* KCuHfTeS<sub>2</sub> (Cmcm): r²SCAN net magnetic moment 0.00 μB per atom
* nadorite (PbSbO<sub>2</sub>Cl): HSE electronic permittivity 4.94, lowest optical vibration at Γ 50 cm⁻¹, highest vibration at Γ, with the longitudinal shift 619 cm⁻¹